Th4AuAs3 (I4/mmm)
functional: r2SCAN+rVV10
shear modulus: 49 GPa
Young's modulus: 128 GPa

VH (I-4m2)
functional: r²SCAN
volume: 8.2 Å³ per atom

NbGa3C6 (Pm-3m)
functional: r²SCAN
volume: 17.8 Å³ per atom

Ag4WO5 (I4)
functional: HSE
calculated least direct gap: 2.54 eV
calculated band gap with spin-orbit coupling: 2.52 eV
density: 7.28 g/cm³
energy above competing phases: 14 meV/atom

Mo3CrRh11Pt (Pmm2)
functional: r²SCAN
density: 12.35 g/cm³
energy above competing phases: 18 meV/atom
cohesive energy: 5.61 eV/atom
states at Fermi level: 0.80 per eV per atom

Ta3N2 (P-31m)
functional: r²SCAN
net magnetic moment: 0.00 μB per atom

CrTaN2 (R-3m)
functional: r²SCAN
shear modulus: 126 GPa
Young's modulus: 332 GPa

MgCo8Ru3 (P-3m1)
functional: GGA-PBEsol
volume: 11.7 Å³ per atom